Computed values

- ZnNiFe4O8 (R3m): r²SCAN+U site moments (Zn) 0.03 μB, site moments (Ni) 1.67 μB
- CrFe14Ir (Cmmm): r2SCAN site moments (Cr) -2.80 μB, site moments (Ir) 0.70 μB
- PtZnSr2O6 (#14): r2SCAN site moments (Pt) 0.58 μB
- PuYRbCl6 (#163): r²SCAN+U site moments (Y) 0.03 μB, site moments (Pu) 5.46 μB
- IrFe2Cr (#119): r2SCAN site moments (Cr) -2.80 μB, site moments (Ir) 0.43 μB
- UGa2PbCl8 (#10): r²SCAN+rVV10 site moments (U) 1.87 μB
- RuNi2 (#12): r2SCAN site moments (Ru) 0.19 μB
- Cu2NaK2Br6 (#12): r²SCAN+rVV10 site moments (Cu) 0.29 μB
- V3Mn2Al (P4mm): r2SCAN site moments (Al) -0.07 μB
- SrAgZn2F8 (I-4): r2SCAN site moments (Ag) 0.60 μB
- MnNpO6H2 (#2): r²SCAN+U site moments (Mn) 3.28 μB, site moments (Np) 0.25 μB
- Ir3RhLa2P4 (#115): r2SCAN site moments (Rh) 0.17 μB
- SrCa4Mg (Pmma): r2SCAN site moments (Mg) -0.10 μB
- Ni3Ir2 (R-3m): r2SCAN site moments (Ir) 0.47 μB
- Ni9Sc2Ba (#166): r2SCAN site moments (Ba) -0.03 μB, site moments (Sc) -0.10 μB
- Rh5Ni2Mn (#139): r2SCAN site moments (Mn) 3.72 μB, site moments (Ni) -0.83 μB
- WTi2 (#139): r2SCAN site moments (Ti) 0.40 μB, site moments (W) -0.12 μB
- NiCo3Ti4 (#166): r2SCAN site moments (Ni) -0.58 μB
- V2Ni9Sn (P4/mmm): r2SCAN site moments (V) 0.60 μB
- AmCsS2 (#166): r²SCAN+rVV10 site moments (Am) 5.88 μB, site moments (S) -0.12 μB
- Np2PbLiO8 (#12): r2SCAN site moments (Np) 0.47 μB
- CrTlGe2Cl8 (#147): r²SCAN+U+rVV10 site moments (Cr) 2.71 μB
- CsPa2Cl8 (P-1): r²SCAN+rVV10 site moments (Pa) 1.27 μB
- Ni4Rh3Cu (I4/mmm): r2SCAN site moments (Ni) 0.95 μB, site moments (Cu) 0.15 μB
- ReRb3F8 (#186): r2SCAN site moments (Re) 0.97 μB
- Ag2Y6Ge (#189): r2SCAN site moments (Ge) -0.05 μB
- CrCs2F6 (#225): r²SCAN+U site moments (Cr) 1.63 μB
- Ni3PaB4O12 (#5): r²SCAN+U site moments (Pa) 0.04 μB
- Fe2Pd7Pt2 (P-1): r2SCAN site moments (Fe) 3.53 μB, site moments (Pt) 0.42 μB
- Pd2NiY6 (#14): r2SCAN site moments (Ni) 0.03 μB
- CoMn2Ti (#216): r2SCAN site moments (Ti) -0.09 μB, site moments (Co) 1.28 μB
- IrCoFe4 (#12): r2SCAN site moments (Co) 2.01 μB, site moments (Ir) 0.82 μB